With harmonic transition-state theory on RPBE//rev-vdW-DF2, we obtain for the reaction Si(CH3)3(OC(CF3)(CHC(CF3)(O)))* → hfac* + Si(CH3)3* on Ir(111) (hfac: hexafluoroacetylacetonate) (remark: the reactant is unbound in this method, so this means little) a log10 of the forward rate coefficient in s⁻¹ at 200 °C of -1.7, a log10 of the forward rate coefficient in s⁻¹ at 300 °C of 0.8 and a log10 of the forward rate coefficient in s⁻¹ at 400 °C of 2.6.

Calculations on NH2NH(a) → NHNH(a) + H(a) on the Rh(111) facet with harmonic transition-state theory on rev-vdW-DF2 (remark: this method missed its lab check on barriers) yield a log10 of the forward rate coefficient in s⁻¹ at 200 °C of 4.4, a log10 of the forward rate coefficient in s⁻¹ at 300 °C of 6.0, a log10 of the forward rate coefficient in s⁻¹ at 400 °C of 7.1 and a log10 of the backward rate constant in site⁻¹ s⁻¹ at 300 °C and unit coverages of 6.2.

With harmonic transition-state theory on rev-vdW-DF2, we obtain for the reaction Al(acac)(CH3)* → Al(CH3)* + acac* on Ru(0001) (acac: acetylacetonate) (remark: this method missed its lab check on barriers) a log10 of the forward rate coefficient in s⁻¹ at 200 °C of 1.9, a log10 of the forward rate coefficient in s⁻¹ at 300 °C of 4.0, a log10 of the forward rate coefficient in s⁻¹ at 400 °C of 5.5 and a log10 of the backward rate constant in site⁻¹ s⁻¹ at 300 °C and unit coverages of 10.6.

With harmonic transition-state theory on RPBE//rev-vdW-DF2, we obtain for CH3CH2CH2(ads) → CH3CHCH2(ads) + H(ads) on Si-terminated PtSi(011) (axes b < a < c) a log10 of the forward rate coefficient in s⁻¹ at 200 °C of -0.5, a log10 of the forward rate coefficient in s⁻¹ at 300 °C of 1.8, a log10 of the forward rate coefficient in s⁻¹ at 400 °C of 3.4 and a log10 of the backward rate constant in site⁻¹ s⁻¹ at 300 °C and unit coverages of 1.2.

With harmonic transition-state theory on rev-vdW-DF2, we obtain for NH* dissociation to H* and N* on the Mo(110) surface (remark: this method missed its lab check on barriers) a log10 of the forward rate coefficient in s⁻¹ at 200 °C of 2.6, a log10 of the forward rate coefficient in s⁻¹ at 300 °C of 4.5, a log10 of the forward rate coefficient in s⁻¹ at 400 °C of 5.9 and a log10 of the backward rate constant in site⁻¹ s⁻¹ at 300 °C and unit coverages of 1.8.

With harmonic transition-state theory on RPBE//rev-vdW-DF2, we obtain for *SiH3 → *SiH2 + *H on C54-TiSi2(111) (Si-terminated) a log10 of the forward rate coefficient in s⁻¹ at 200 °C of 11.4, a log10 of the forward rate coefficient in s⁻¹ at 300 °C of 11.7, a log10 of the forward rate coefficient in s⁻¹ at 400 °C of 11.9 and a log10 of the backward rate constant in site⁻¹ s⁻¹ at 300 °C and unit coverages of 10.4.

With harmonic transition-state theory on RPBE//rev-vdW-DF2, we obtain for the reaction TiHCpCl2* → TiCpCl2* + H* on Al-terminated Al3Ti(110) a log10 of the forward rate coefficient in s⁻¹ at 200 °C of 8.3, a log10 of the forward rate coefficient in s⁻¹ at 300 °C of 9.2, a log10 of the forward rate coefficient in s⁻¹ at 400 °C of 9.8 and a log10 of the backward rate constant in site⁻¹ s⁻¹ at 300 °C and unit coverages of 9.9.

With harmonic transition-state theory on optB88-vdW//rev-vdW-DF2, we obtain for H loss from CHNH* to give CNH* and H* on the Si-terminated (210) facet of HfSi (axis convention b < c < a) (remark: the same calculation in rev-vdW-DF2 missed its lab check on barriers) a log10 of the forward rate coefficient in s⁻¹ at 200 °C of 5.8, a log10 of the forward rate coefficient in s⁻¹ at 300 °C of 7.2, a log10 of the forward rate coefficient in s⁻¹ at 400 °C of 8.2 and a log10 of the backward rate constant in site⁻¹ s⁻¹ at 300 °C and unit coverages of 9.6.

Calculations on the reaction HI* + O* → OH* + I* on Si-terminated hexagonal MoSi2(10-11) with harmonic transition-state theory on rev-vdW-DF2 (remark: this method missed its lab check on barriers) yield a log10 of the site-normalized forward rate constant in s⁻¹ at unit coverages, 200 °C of 11.5, a log10 of the site-normalized forward rate constant in s⁻¹ at unit coverages, 300 °C of 11.6 and a log10 of the site-normalized forward rate constant in s⁻¹ at unit coverages, 400 °C of 11.7.

Calculations on dissociation of adsorbed CH2 into CH* and H* on Si-terminated NbSi2(10-12) with harmonic transition-state theory on RPBE//rev-vdW-DF2 yield a log10 of the forward rate coefficient in s⁻¹ at 200 °C of 7.8, a log10 of the forward rate coefficient in s⁻¹ at 300 °C of 8.7, a log10 of the forward rate coefficient in s⁻¹ at 400 °C of 9.4 and a log10 of the backward rate constant in site⁻¹ s⁻¹ at 300 °C and unit coverages of 7.1.

Calculations on the reaction cyclo[CH(SiI3)CHCHCHCH]* → cyclo[CH(SiI2)CHCHCHCH]* + I* on Si-terminated TaSi2(10-12) with harmonic transition-state theory on optB88-vdW//rev-vdW-DF2 (remark: the same calculation in rev-vdW-DF2 missed its lab check on barriers) yield a log10 of the forward rate coefficient in s⁻¹ at 200 °C of 4.2, a log10 of the forward rate coefficient in s⁻¹ at 300 °C of 5.7, a log10 of the forward rate coefficient in s⁻¹ at 400 °C of 6.8 and a reactive sticking coefficient at 300 °C (log10) of -1.8.

With harmonic transition-state theory on r²SCAN+rVV10//rev-vdW-DF2, we obtain for the formation of CH3C(O)CHC(CH2)O* + OH* from acac* + O* on the Co(0001) facet (acac: acetylacetonate) (remark: the same calculation in rev-vdW-DF2 missed its lab check on barriers; the barrier may be too low, as DFT didn't follow the whole path) a log10 of the site-normalized forward rate constant in s⁻¹ at unit coverages, 200 °C of 3.3, a log10 of the site-normalized forward rate constant in s⁻¹ at unit coverages, 300 °C of 5.0, a log10 of the site-normalized forward rate constant in s⁻¹ at unit coverages, 400 °C of 6.2 and a log10 of the backward rate constant in site⁻¹ s⁻¹ at 300 °C and unit coverages of 5.1.